{"compound": "V_O defect in the interface region of a-SiO2 on a-InGaZnO4", "system": "0.8 Å into the amorphous InGaZnO4 from interface 1, total charge +2, reaction: among the atoms of H in the O vacancy + H on a nearby anion, a step that breaks In-O, Zn-O, Zn-O, O-H and Si-H and forms Ga-O, In-O, Zn-O, O-H and Si-H", "method": "r2SCAN", "remark": "one path at one site in one model; a more direct path may be much lower; more than one step, with one saddle converged; the reactants have a lower arrangement; only H's modes are counted; not checked against measurements", "ΔE_ZPE‡ (forward, H) [eV]": -0.008, "ΔZPE of the forward barrier for D [eV]": -0.006, "zero-point energy correction to the reverse barrier for hydrogen [eV]": -0.015, "ΔZPE‡_rev (D) [eV]": -0.010, "zero-point energy of the products minus that of the reactants, with hydrogen [eV]": 0.006, "zero-point energy contribution to ΔE of reaction, with deuterium [eV]": 0.005}
{"compound": "oxygen vacancy near the interface between amorphous Al2O3 and ZnO(11-20)", "system": "3.8 Å into the ZnO from interface 1, total charge +1, reaction: H in the O vacancy → the vacancy + H on a nearby anion", "method": "r2SCAN", "remark": "one path at one site in one model; the products have a lower arrangement; only H's modes are counted; not checked against measurements", "ΔE_ZPE‡ (forward, H) [eV]": -0.021, "ΔZPE of the forward barrier for D [eV]": -0.015, "zero-point energy correction to the reverse barrier for hydrogen [eV]": -0.184, "ΔZPE‡_rev (D) [eV]": -0.130, "zero-point energy of the products minus that of the reactants, with hydrogen [eV]": 0.163, "zero-point energy contribution to ΔE of reaction, with deuterium [eV]": 0.116}
{"compound": "V_O defect in the interface region of a-Al2O3 on a-InGaZn4O7", "system": "2.1 Å into the amorphous Al2O3 from interface 2, total charge +2, reaction: H in the O vacancy + H on a nearby anion → the vacancy + H2", "method": "r2SCAN", "remark": "one path at one site in one model; the products have a lower arrangement; only H's modes are counted; not checked against measurements", "ΔE_ZPE‡ (forward, H) [eV]": -0.124, "ΔZPE of the forward barrier for D [eV]": -0.088, "zero-point energy correction to the reverse barrier for hydrogen [eV]": -0.035, "ΔZPE‡_rev (D) [eV]": -0.025, "zero-point energy of the products minus that of the reactants, with hydrogen [eV]": -0.089, "zero-point energy contribution to ΔE of reaction, with deuterium [eV]": -0.063}
{"compound": "an N dangling bond (backed by three Ga) near the interface of SiO2 on the polar faces of GaN", "system": "0.9 Å into the GaN from interface 2, the N face, (000-1), of GaN against SiO2, total charge +1, reaction: N-H + H on an anion → bare N + H2", "method": "r2SCAN", "remark": "one path at one site in one model; more than one step, with one saddle converged; the reactants have a lower arrangement; a lower spin state wasn't relaxed; only H's modes are counted; not checked against measurements", "ΔE_ZPE‡ (forward, H) [eV]": -0.303, "ΔZPE of the forward barrier for D [eV]": -0.214, "zero-point energy correction to the reverse barrier for hydrogen [eV]": -0.017, "ΔZPE‡_rev (D) [eV]": -0.012, "zero-point energy of the products minus that of the reactants, with hydrogen [eV]": -0.286, "zero-point energy contribution to ΔE of reaction, with deuterium [eV]": -0.202}
{"compound": "V_O defect in the interface region of a-HfO2 on a-InGaZnO4", "system": "0.5 Å into the amorphous InGaZnO4 from interface 2, total charge +1, reaction: H in the O vacancy → the vacancy + H on a nearby anion", "method": "r2SCAN", "remark": "one path at one site in one model; the products have a lower arrangement; only H's modes are counted; not checked against measurements", "ΔE_ZPE‡ (forward, H) [eV]": -0.042, "ΔZPE of the forward barrier for D [eV]": -0.030, "zero-point energy correction to the reverse barrier for hydrogen [eV]": -0.157, "ΔZPE‡_rev (D) [eV]": -0.111, "zero-point energy of the products minus that of the reactants, with hydrogen [eV]": 0.115, "zero-point energy contribution to ΔE of reaction, with deuterium [eV]": 0.081}
{"compound": "V_O defect in the interface region of a-Al2O3 on a-In3GaZn2O8", "system": "0.6 Å into the amorphous In3GaZn2O8 from interface 2, total charge 0, reaction: the O vacancy + H2 → 2 H on its cations", "method": "r2SCAN", "remark": "one path at one site in one model; more than one step, with one saddle converged; the products have a lower arrangement; a lower spin state wasn't relaxed; only H's modes are counted; not checked against measurements", "ΔE_ZPE‡ (forward, H) [eV]": -0.061, "ΔZPE of the forward barrier for D [eV]": -0.043, "zero-point energy correction to the reverse barrier for hydrogen [eV]": -0.063, "ΔZPE‡_rev (D) [eV]": -0.045, "zero-point energy of the products minus that of the reactants, with hydrogen [eV]": 0.002, "zero-point energy contribution to ΔE of reaction, with deuterium [eV]": 0.002}
{"compound": "a Si dangling bond (backed by three Si) near the interface of HfO2/SiO2 on Si(001)", "system": "0.4 Å into the Si from interface 1, the upper (001) face of Si against SiO2, total charge +1, reaction: Si-H + H on an anion → bare Si + H2", "method": "r2SCAN", "remark": "one path at one site in one model; the reactants have a lower arrangement; the products have a lower arrangement; only H's modes are counted; the same calculation in HSE06 missed its lab check", "ΔE_ZPE‡ (forward, H) [eV]": -0.178, "ΔZPE of the forward barrier for D [eV]": -0.126, "zero-point energy correction to the reverse barrier for hydrogen [eV]": -0.002, "ΔZPE‡_rev (D) [eV]": -0.001, "zero-point energy of the products minus that of the reactants, with hydrogen [eV]": -0.176, "zero-point energy contribution to ΔE of reaction, with deuterium [eV]": -0.125}
{"compound": "unsaturated bond on a Si atom bonded to three O atoms, close to the interface of SiO2 on Si0.75Ge0.25(001) strained to match Si", "system": "3.6 Å into the amorphous SiO2 from interface 2, total charge 0, reaction: Si-Cl + H2O → Si-OH + HCl", "method": "r2SCAN", "remark": "one path at one site in one model; the reactants have a lower arrangement; only H's modes are counted, with one too many at the saddle; not checked against measurements", "ΔE_ZPE‡ (forward, H) [eV]": -0.008, "ΔZPE of the forward barrier for D [eV]": -0.006, "zero-point energy correction to the reverse barrier for hydrogen [eV]": 0.100, "ΔZPE‡_rev (D) [eV]": 0.071, "zero-point energy of the products minus that of the reactants, with hydrogen [eV]": -0.108, "zero-point energy contribution to ΔE of reaction, with deuterium [eV]": -0.076}
{"compound": "V_O defect in the interface region of a-HfO2 on a-In3GaZn2O8", "system": "5.1 Å into the amorphous HfO2 from interface 1, total charge 0, reaction: the O vacancy + H2 → 2 H on its cations", "method": "r2SCAN", "remark": "one path at one site in one model; may include a change elsewhere in the stack; only H's modes are counted; not checked against measurements", "ΔE_ZPE‡ (forward, H) [eV]": -0.161, "ΔZPE of the forward barrier for D [eV]": -0.114, "zero-point energy correction to the reverse barrier for hydrogen [eV]": -0.129, "ΔZPE‡_rev (D) [eV]": -0.091, "zero-point energy of the products minus that of the reactants, with hydrogen [eV]": -0.032, "zero-point energy contribution to ΔE of reaction, with deuterium [eV]": -0.023}
{"compound": "an O vacancy near the interface of Al2O3 on GaN(0001)", "system": "1.1 Å into the amorphous Al2O3 from interface 2, the N face, (000-1), of GaN against Al2O3, total charge 0, reaction: among the atoms of the O vacancy + H2, a step that breaks O-Al, Al-O, Al-Al, Al-H and O-H and forms Al-O, Al-H, Al-H, Al-O, Al-H, Al-O and Al-H", "method": "r2SCAN", "remark": "one path at one site in one model; a more direct path may be much lower; the start differs between HSE06 and r2SCAN; only H's modes are counted; not checked against measurements", "ΔE_ZPE‡ (forward, H) [eV]": -0.102, "ΔZPE of the forward barrier for D [eV]": -0.072, "zero-point energy correction to the reverse barrier for hydrogen [eV]": -0.047, "ΔZPE‡_rev (D) [eV]": -0.034, "zero-point energy of the products minus that of the reactants, with hydrogen [eV]": -0.054, "zero-point energy contribution to ΔE of reaction, with deuterium [eV]": -0.038}
{"compound": "V_O defect in the interface region of a-Y2O3 on a-SiO2", "system": "1.3 Å into the amorphous Y2O3 from interface 1, total charge +1, reaction: H in the O vacancy → the vacancy + H on a nearby anion", "method": "r2SCAN", "remark": "one path at one site in one model; only H's modes are counted, with one too many at the saddle; not checked against measurements", "ΔE_ZPE‡ (forward, H) [eV]": 0.024, "ΔZPE of the forward barrier for D [eV]": 0.017, "zero-point energy correction to the reverse barrier for hydrogen [eV]": -0.092, "ΔZPE‡_rev (D) [eV]": -0.065, "zero-point energy of the products minus that of the reactants, with hydrogen [eV]": 0.116, "zero-point energy contribution to ΔE of reaction, with deuterium [eV]": 0.082}
{"compound": "Si dangling bond bonded to two C atoms and one N atom near the interface between nitrided SiO2 and 4H-SiC(11-20)", "system": "0.6 Å into the 4H-SiC from interface 1, total charge 0, reaction: Si• + HF → Si-F + H", "method": "r2SCAN", "remark": "one path at one site in one model; the products have a lower arrangement; only H's modes are counted; not checked against measurements", "ΔE_ZPE‡ (forward, H) [eV]": -0.180, "ΔZPE of the forward barrier for D [eV]": -0.127, "zero-point energy correction to the reverse barrier for hydrogen [eV]": 0.003, "ΔZPE‡_rev (D) [eV]": 0.002, "zero-point energy of the products minus that of the reactants, with hydrogen [eV]": -0.183, "zero-point energy contribution to ΔE of reaction, with deuterium [eV]": -0.130}
{"compound": "host-network oxygen near the interface of a-In2O3 covered by a-HfO2", "system": "0.5 Å into the amorphous In2O3 from interface 2, total charge +1, reaction: O-H → H on another O, sought towards the channel's middle", "method": "r2SCAN", "remark": "one path at one site in one model; the products have a lower arrangement; only H's modes are counted; not checked against measurements", "ΔE_ZPE‡ (forward, H) [eV]": -0.140, "ΔZPE of the forward barrier for D [eV]": -0.099, "zero-point energy correction to the reverse barrier for hydrogen [eV]": -0.135, "ΔZPE‡_rev (D) [eV]": -0.095, "zero-point energy of the products minus that of the reactants, with hydrogen [eV]": -0.005, "zero-point energy contribution to ΔE of reaction, with deuterium [eV]": -0.004}
{"compound": "a Ge dangling bond (backed by two Ge and one O) near the interface of GeO2 on Ge(001)", "system": "0.9 Å into the Ge from interface 1, total charge +1, reaction: Ge-H + H in a bond of the channel → bare Ge + H2", "method": "r2SCAN", "remark": "one path at one site in one model; more than one step, with one saddle converged; only H's modes are counted; not checked against measurements", "ΔE_ZPE‡ (forward, H) [eV]": -0.071, "ΔZPE of the forward barrier for D [eV]": -0.050, "zero-point energy correction to the reverse barrier for hydrogen [eV]": -0.069, "ΔZPE‡_rev (D) [eV]": -0.049, "zero-point energy of the products minus that of the reactants, with hydrogen [eV]": -0.001, "zero-point energy contribution to ΔE of reaction, with deuterium [eV]": -0.001}
{"compound": "Si dangling bond (back-bonded to two Ge and one O) near the HfO2/SiO2/Si0.75Ge0.25(001) interface with Si0.75Ge0.25 strained to Si", "system": "0.4 Å into the Si0.75Ge0.25 from interface 4, the lower (001) face of Si0.75Ge0.25 against SiO2, total charge 0, reaction: among the atoms of Si-H + HCl, a step that breaks Si-H, O-H and Hf-Cl and forms Si-Cl and H-H", "method": "r2SCAN", "remark": "one path at one site in one model; a more direct path may be much lower; the products have a lower arrangement; only H's modes are counted, with one too many at the saddle; not checked against measurements", "ΔE_ZPE‡ (forward, H) [eV]": -0.162, "ΔZPE of the forward barrier for D [eV]": -0.115, "zero-point energy correction to the reverse barrier for hydrogen [eV]": -0.014, "ΔZPE‡_rev (D) [eV]": -0.010, "zero-point energy of the products minus that of the reactants, with hydrogen [eV]": -0.148, "zero-point energy contribution to ΔE of reaction, with deuterium [eV]": -0.105}
{"compound": "O vacancy defect near the interface of an amorphous Al2O3 film with a β-Ga2O3(-201) substrate", "system": "1.1 Å into the amorphous Al2O3 from interface 1, total charge +1, reaction: H in the O vacancy → the vacancy + H on a nearby anion", "method": "r2SCAN", "remark": "one path at one site in one model; the end is hardly a minimum; the products have a lower arrangement; only H's modes are counted; not checked against measurements", "ΔE_ZPE‡ (forward, H) [eV]": -0.061, "ΔZPE of the forward barrier for D [eV]": -0.043, "zero-point energy correction to the reverse barrier for hydrogen [eV]": -0.115, "ΔZPE‡_rev (D) [eV]": -0.081, "zero-point energy of the products minus that of the reactants, with hydrogen [eV]": 0.054, "zero-point energy contribution to ΔE of reaction, with deuterium [eV]": 0.038}